First-principles data

hybrid DFT (HSE06) run on Cu2ZnGeS2Se2 (No. 121), disordered solid solution finished: gaps to the conduction edge at other points (zone-boundary point k = (0.5, 0.5, 0)) = 1.41 eV
DFT (r2SCAN) run on Ca4TiN4 (No. 2), self-trapped hole polaron finished: trapping energy = 0.06 eV, level above valence band = 0.49 eV, distortion energy = 0.43 eV
DD-RSH-CAM run on ZnGa2Se4 (No. 111), Se_Zn defect finished: transition level above valence band (+2/+1) = 0.54 eV, transition level below conduction band (+2/+1) = 2.06 eV, transition level above valence band (+1/0) = 0.90 eV, transition level below conduction band (+1/0) = 1.70 eV, transition level above valence band (0/-1) = 1.99 eV, transition level below conduction band (0/-1) = 0.61 eV
DFT (r2SCAN) run on LaRhSn2 (No. 63), dilute solid solution of zirconium (remark: it replaces Sn) finished: heat of solution at saturation = 0.31 eV, change of volume = 2.1 Å³ per solute atom
DFT (r2SCAN) run on Ba5Al5Sn (No. 187), Va_Al^× defect, site 2g at 0 0 0.33, Al-rich finished: formation energy = 1.1 eV
DFT (r2SCAN) run on CaPtIn(100) surface (No. 62), outermost layer Ca, subsurface In finished: tensile surface stress averaged over directions = 1.1 N/m
r2SCAN with HSE06 band edges run on Zr2ON2 (No. 1), Zr_i defect (remark: further charges may be stable) finished: transition level above valence band (+1/0) = 2.52 eV, transition level below conduction band (+1/0) = 0.13 eV
DFT (r2SCAN) run on X2-Er2SiO5(001) surface (No. 15), outermost layer Er, subsurface O, O, O, Er and 2 O, from the bulk band edges (remark: 4f levels left out) finished: ionization energy = 6.1 eV
r2SCAN with HSE06 band edges run on Dy2O3 (No. 206), B_O defect (remark: further charges may be stable; 4f levels left out) finished: transition level above valence band (-1/-2) = 5.19 eV, transition level below conduction band (-1/-2) = 0.29 eV, transition level above valence band (-2/-3) = 5.32 eV, transition level below conduction band (-2/-3) = 0.17 eV
DFT (r2SCAN) run on ScNi4Sn(110) surface (No. 216), outermost layer 2 Ni, subsurface ScNi2Sn and, on the other side, outermost layer ScNi2Sn, subsurface 2 Ni finished: mean surface energy = 1.82 J/m², mean tensile surface stress averaged over directions = 1.1 N/m
DFT (r2SCAN) run on La2Ni2Zn3Al(001) surface (No. 8), outermost layer half a layer of Zn, subsurface Zn and LaNi finished: work function = 3.9 eV
DFT (r2SCAN) run on alpha-MnAs (P63/mmc), (0001) surface, ending in half a plane of As over Mn finished: surface energy = 1.2 J/m2
r2SCAN+rVV10 with HSE06 band edges run on Cu6NbVTe8 (No. 111), Si_V defect, in the growth that favours it most (remark: further charges may be stable) finished: formation energy with Fermi level in mid gap = 0.96 eV
hybrid DFT (HSE06) run on Ag3VSe2S2(201) surface (No. 35), outermost layer Se, subsurface Se and 3 Ag, from the bulk band edges finished: ionization energy = 6.3 eV
r2SCAN+rVV10 run on CuGaS0.208Te1.792 (No. 122), disordered solid solution finished: formation energy = -0.3 eV/atom
DFT (r2SCAN) run on Co3Ga(100) surface (No. 225), outermost layer half a layer of Co, subsurface CoGa finished: surface energy = 2.3 J/m2